Calculated properties

PBEsol predicts that LaW2Si2C (P4/mmm) has an incompressibility of 192 GPa.
MACE-MPA-0 (machine-learned potential) gives YScSb (P4/nmm) an incompressibility of 71 GPa.
Measurements on RbN3 (I4/mcm) find a bulk modulus of 24 GPa. PBEsol predicts that RbN3 (R-3m) has an incompressibility of 16 GPa.
PBEsol gives RbNaCdTe2 (I-4m2) an incompressibility of 19 GPa.
HISS gives SrCaNi2Ag2Si4 (C222) an incompressibility of 98 GPa.
SevenNet-l3i5 (machine-learned potential) predicts that AlGa2PSb2 (I-4m2) has an incompressibility of 58 GPa.
PBEsol predicts that MgTi2Pd3 (P4/mmm) has an incompressibility of 141 GPa.
MACE-MPA-0 (machine-learned potential) gives MgYIr2Ga2 (P-3m1) an incompressibility of 96 GPa.
PET-OMat-S (machine-learned potential) predicts that LaY3GePTe2 (Pm) has an incompressibility of 63 GPa.
PET-OMat-S (machine-learned potential) predicts that Ga2B4As3Sb3 (P3m1) has an incompressibility of 84 GPa.
SevenNet-0 (machine-learned potential) gives V2Ag5Au3 (Amm2) (remark: doubtful: it relaxed to a cell whose proportions differ from the given one's by over 8%) an incompressibility of 117 GPa.
HISS gives LiSrRhF6 (P312) an incompressibility of 62 GPa.
PBEsol predicts that InAsS (P2_1/m) has an incompressibility of 62 GPa.
PBEsol predicts that PbLaO2Br (I4mm) has an incompressibility of 35 GPa.
r2SCAN gives MnFeCoSn (Pmmm) (remark: doubtful) an incompressibility of 115 GPa.
PET-OMat-S+D3(BJ) (machine-learned potential) predicts that Sc2S2Se (R-3m) has an incompressibility of 42 GPa.